Simulation summary

## aqueous [Ge(C3H2O4)2(H2O)2], octahedral, singlet, ligand bound by 4 carboxyl O; ligand, in any protonation state: malonate
ωB97M-V/SMD//B3LYP-D4 with no outer waters results
intrinsic atomic orbital (IAO) charge of the Ge atom: 1.72 e
mean intrinsic atomic orbital charge per malonate ligand: -1.14 e
mean IAO charge of the aqua ligands: 0.28 e
charge of the most positive hydrogen atom in the intrinsic atomic orbital basis: 0.462 e

## [Ge(HO₂)(OH)₃(H₂O)] (solvent: water), trigonal bipyramidal, singlet, ligand bound by 1 O, protonated at O; ligand, in any protonation state: peroxide
ωB97M-V/SMD//B3LYP-D4 with no outer waters results
intrinsic atomic orbital (IAO) charge of the Ge atom: 1.75 e
HO₂ ligand charge (IAO): -0.55 e
mean partial charge per coordinated hydroxide in the intrinsic atomic orbital basis: -0.46 e
IAO charge on the water ligand: 0.17 e
charge of the most positive hydrogen atom in the intrinsic atomic orbital basis: 0.438 e

## aqueous [Ge(C2O4)(OH)3(H2O)]⁻, distorted octahedral, singlet, ligand bound by 2 carboxyl O; ligand, in any protonation state: oxalate
ωB97M-V/SMD//B3LYP-D4 with no outer waters results
intrinsic atomic orbital (IAO) charge of the Ge atom: 1.70 e
intrinsic atomic orbital charge on the oxalate ligand: -1.33 e
IAO charge on the water ligand: 0.15 e
mean partial charge per coordinated hydroxide in the intrinsic atomic orbital basis: -0.51 e
charge of the most positive hydrogen atom in the intrinsic atomic orbital basis: 0.429 e

## [Ge(C₆H₆O₇)(OH)₂(H₂O)] (solvent: water), trigonal bipyramidal, singlet, ligand bound by 1 alcohol O and 1 carboxyl O, protonated at carboxyl O ×2; ligand, in any protonation state: citrate
ωB97M-V/SMD//B3LYP-D4 with no outer waters results
intrinsic atomic orbital (IAO) charge of the Ge atom: 1.75 e
intrinsic atomic orbital charge on the citrate ligand: -1.11 e
mean partial charge per coordinated hydroxide in the intrinsic atomic orbital basis: -0.44 e
IAO charge on the water ligand: 0.24 e
charge of the most positive hydrogen atom in the intrinsic atomic orbital basis: 0.455 e

## aqueous [GeF3(OH)3]²⁻, octahedral, singlet
ωB97M-V/SMD//B3LYP-D4 with no outer waters results
intrinsic atomic orbital (IAO) charge of the Ge atom: 1.76 e
mean q_IAO per F ligand: -0.68 e
mean partial charge per coordinated hydroxide in the intrinsic atomic orbital basis: -0.57 e
charge of the most positive hydrogen atom in the intrinsic atomic orbital basis: 0.379 e

## [GeCl(OH)₃] (solvent: water), tetrahedral, singlet
ωB97M-V/SMD//B3LYP-D4 with no outer waters results
intrinsic atomic orbital (IAO) charge of the Ge atom: 1.64 e
IAO-derived charge of ligand Cl: -0.33 e
mean partial charge per coordinated hydroxide in the intrinsic atomic orbital basis: -0.44 e
charge of the most positive hydrogen atom in the intrinsic atomic orbital basis: 0.426 e

## aqueous [Ge(H2PO4)(OH)3(H2O)], trigonal bipyramidal, singlet, ligand bound by 1 phosphoryl O, protonated at phosphoryl O ×2; ligand, in any protonation state: phosphate
ωB97M-V/SMD//B3LYP-D4 with no outer waters results
intrinsic atomic orbital (IAO) charge of the Ge atom: 1.76 e
H₂PO₄ ligand charge (IAO): -0.68 e
mean partial charge per coordinated hydroxide in the intrinsic atomic orbital basis: -0.44 e
IAO charge on the water ligand: 0.23 e
charge of the most positive hydrogen atom in the intrinsic atomic orbital basis: 0.450 e

## aqueous [Ge(C3H3O4)(OH)3], tetrahedral, singlet, ligand bound by 1 carboxyl O, protonated at carboxyl O; ligand, in any protonation state: malonate
ωB97M-V/SMD//B3LYP-D4 with no outer waters results
intrinsic atomic orbital (IAO) charge of the Ge atom: 1.81 e
intrinsic atomic orbital charge on the malonate ligand: -0.51 e
mean partial charge per coordinated hydroxide in the intrinsic atomic orbital basis: -0.43 e
charge of the most positive hydrogen atom in the intrinsic atomic orbital basis: 0.434 e